DFT results

a-Si3N4 slab terminated by NH2 (4.3 nm⁻²) and NH (4.3 nm⁻²), reaction NH2* + FC6H4NH2 → C6H5FN* + NH3, surface cell area 1.16 nm², p = 10 Pa by transition-state theory on HSE06-D3(BJ)//r2SCAN+rVV10 (remark: r2SCAN+rVV10 missed its lab check on sticking probabilities; its edge-sharing tetrahedra may be unusually reactive; one patch of a glass that a learned potential made; the adsorbed and transition states count from slightly different forms of the surface; the slab has a lower form; with estimated vibrations) → lg(r_net / s⁻¹) per site, competing pathways excluded, T = 150 °C -11.7, lg(r_net / s⁻¹) per site, competing pathways excluded, T = 250 °C -9.8, lg(r_net / s⁻¹) per site, competing pathways excluded, T = 350 °C -8.4, lg(r_net / s⁻¹) per site, competing pathways excluded, T = 450 °C -7.5
bare W(110), reaction [C5H14NSi]* + Mo(NtBu)2(NMe2)2 → NMe2* + [C5H14NSi]Mo(NtBu)2(NMe2)* (Mo(NtBu)2(NMe2)2 = bis(tert-butylimido)bis(dimethylamido)molybdenum) at a full inhibitor layer of (dimethylamino)trimethylsilane (bound by SiMe3(NMe2) → SiC5H14N* + ½ H2; 2.0 per nm²), 1.48 nm² cell, gas at 10 Pa by transition-state theory on r2SCAN+rVV10 (remark: not checked against measurements; the product can fall back, so it assumes a further step that takes 1 s; with estimated vibrations) → lg(r_net / s⁻¹) per site, competing pathways excluded, T = 150 °C -23.7, lg(r_net / s⁻¹) per site, competing pathways excluded, T = 250 °C -20.6, lg(r_net / s⁻¹) per site, competing pathways excluded, T = 350 °C -19.8